Simulation summary

We ran HSE06 ΔSCF on r2SCAN+rVV10 geometries on a P atom (in a molecule with no bond to the surface; bonded to 3 O and C) of intact adsorbed BuPO3H2 on α-cristobalite SiO2 (101) with silanol number αOH = 4.9 nm⁻² (single silanols) (0.61 nm⁻² coverage) (remark: its lab check passed, but had no case like this) and found that its core-level P 2p3/2 binding energy (from the vacuum level of the adsorbate-free surface, calibrated to one measured line) is 139.35 eV. We ran PBEsol ΔSCF on r2SCAN+rVV10 geometries on a P atom (bonded to 3 H, and to Ir of the surface) of intact adsorbed PH3 on bare Ir(111) (coverage 0.98 per nm²) (remark: its lab check passed, but had no case like this; at best metastable, as a reacted form is lower) and found that its core-level P 2p3/2 binding energy (from the Fermi level, calibrated to one measured line) is 130.74 eV. When an added P atom (bonded to 3 Si at 2.24 to 2.30 Å; 0.8 Å into the Si from the interface) at a Si dangling bond (backed by three Si, a centre of the Pb family) with P in place of the Si (charge 0; 0.8 Å into the Si from the interface) in a stack of Si(001)–SiO2 interface model 3 is calculated with PBEsol ΔSCF on HSE06 geometries (remark: atoms' shifts narrowly missed their lab check; one small model of the interface), the core-level P 2p3/2 binding energy (from the valence band maximum of Si, calibrated to one measured line) is 128.77 eV. We ran r2SCAN ΔSCF on r2SCAN+rVV10 geometries on a P atom (bonded to 3 H, and to Ti of the surface) of intact adsorbed PH3 on bare TiN(100) (coverage 0.86 per nm²) (remark: its lab check passed, but had no case like this) and found that its core-level P 2p3/2 binding energy (from the Fermi level, calibrated to one measured line) is 131.82 eV.